{"formula": "Zr3PtPd2Al3 intermetallic", "sg": "P-62m", "xc": "DFT-LDA", "remark": "doubtful: it includes the strain energy of another functional's geometry", "formation energy [eV/atom]": -0.9}
{"formula": "Ca4Al3GaAs4O4", "sg": "Cm", "xc": "MACE-MPA-0+D3(BJ) (machine-learned potential)", "formation energy [eV/atom]": -1.9}
{"formula": "strontium calcium oxide (Sr5CaO6)", "sg": "C2/m", "xc": "DFT (PBEsol)", "formation energy [eV/atom]": -2.8}
{"formula": "Zr2Ta3C5", "sg": "I4/mmm", "xc": "optB86b-vdW", "remark": "doubtful: it includes the strain energy of another functional's geometry", "formation energy [eV/atom]": -0.8}
{"formula": "Y2Ag2Mg2Ga intermetallic", "sg": "Cm", "xc": "PET-MAD-S 1.6 (machine-learned potential)", "formation energy [eV/atom]": -0.3}
{"formula": "MnFe2Ni intermetallic", "sg": "P4mm", "xc": "DFT (PBEsol)", "remark": "doubtful", "formation energy [eV/atom]": 0.0}
{"formula": "Y2Zn2Al", "sg": "P4/mbm", "xc": "r²SCAN+rVV10", "formation energy [eV/atom]": -0.4}
{"formula": "Ge3S2I2", "sg": "C2/m", "case": "sheet, 1 layer", "xc": "GAM", "remark": "doubtful: it includes the strain energy of another functional's geometry", "formation energy [eV/atom]": -0.2}
{"formula": "ScZrPSe", "sg": "R3m", "xc": "r²SCAN+rVV10", "formation energy [eV/atom]": -1.7}
{"formula": "calcium hafnium tin nitride (Ca3Hf2SnN6)", "sg": "C2/m", "xc": "MS0", "formation energy [eV/atom]": -1.2}
{"formula": "cesium thallium niobium telluride (CsTl2NbTe4)", "sg": "I-42m", "xc": "r²SCAN+D3(BJ)", "formation energy [eV/atom]": -0.6}
{"formula": "La3PtTe2", "sg": "I4/mmm", "xc": "PET-OMat-S (machine-learned potential)", "formation energy [eV/atom]": -1.4}
{"formula": "manganese cobalt silicide (Mn2Co3Si)", "sg": "Cmmm", "xc": "vdW-DF2", "remark": "doubtful: it includes the strain energy of another functional's geometry", "formation energy [eV/atom]": -0.1}
{"formula": "Fe4As4Sb3P", "sg": "Cm", "xc": "hybrid DFT (HSE06)", "remark": "doubtful: it includes the strain energy of another functional's geometry", "formation energy [eV/atom]": 0.1}
{"formula": "NiAuIn2 intermetallic", "sg": "P-3m1", "xc": "BEEF-vdW", "remark": "doubtful: it includes the strain energy of another functional's geometry", "formation energy [eV/atom]": -0.1}
{"formula": "RhSbS3", "sg": "P21/m", "case": "sheet, 1 layer", "xc": "PET-MAD-S 1.6+D3(BJ) (machine-learned potential)", "formation energy [eV/atom]": -0.5}